DFT results

BaTi2O5 (C2/m, No. 12), (100) slab, O termination above Ba, from the bulk band edges by r²SCAN => electron affinity (EA) 3.83 eV
GdNbO4 (I41/a, No. 88), (112) slab, O termination above 2 O, from the bulk band edges by r²SCAN => electron affinity (EA) 3.23 eV
podlesnoite (BaCa2(CO3)2F2), (110) slab, O termination above C, from the bulk band edges by HSE06 => electron affinity (EA) 0.18 eV
NdP5 (P21/m), (110) surface, ending in half a plane of P over P and P, from the bulk band edges by r²SCAN (remark: 4f levels left out) => electron affinity (EA) 4.77 eV
Na2Mg2NiH6 (Pnma, No. 62), (101) slab, Na termination above 2 H (out of NaH2), Na, Na (out of NaH2) and NaH3, from the bulk band edges by r²SCAN => electron affinity (EA) 0.70 eV
MgZnSe2 (P3m1, No. 156), (10-12) slab, a half layer of Mg termination above Se, from the bulk band edges by HSE06 => electron affinity (EA) 4.03 eV
BaSn3O4 (P-62c, No. 190), (21-30) slab, Sn (out of Sn2O2) termination above Sn, 2 O, Sn (out of BaSnO), 2 O, 2 Sn (out of Sn2O2), Sn and BaO, from the bulk band edges by r²SCAN => electron affinity (EA) 2.88 eV
CuFeO(PO4) (Pnma, No. 62), (001) slab, 2 O termination above Fe, from the bulk band edges by r2SCAN+U => electron affinity (EA) 4.91 eV
Ba3P2S8 (P-3m1, No. 164), (0001) slab, Ba termination above 3 S, from the bulk band edges by r2SCAN+rVV10 => electron affinity (EA) 2.03 eV
K3BS3 (P21/c, No. 14), (100) slab, K termination above S, from the bulk band edges by HSE06 => electron affinity (EA) 0.61 eV
Zr2FePdBi2 (I-42d, No. 122), (001) slab, Zr2Bi2 termination above FePd, from the bulk band edges by HSE06 => electron affinity (EA) 3.05 eV
fluorite ThO2, (110) slab, ThO2 termination above ThO2, from the bulk band edges by r²SCAN => electron affinity (EA) 0.11 eV